{"compound": "Sb2Te3", "space_group": "Pnma", "system": "isolated sheet, 2 monolayers", "method": "HSE06@PBE", "valence band maximum below the vacuum level [eV]": 4.73}
{"compound": "VCr3B3C", "space_group": "Amm2", "method": "PET-OMat-S (machine-learned potential)", "E_f [eV/atom]": -0.44}
{"compound": "Ta2O5", "space_group": "Cmmm", "system": "N substituting for O (site 1 of 3), 10% N", "method": "DFT-LDA", "cell spin magnetic moment [μB]": 1, "maximum local spin moment [μB]": 0.658}
{"compound": "HfGeN2O", "space_group": "Cc", "method": "GGA-PBE", "static dielectric constant ε_0": 7.5}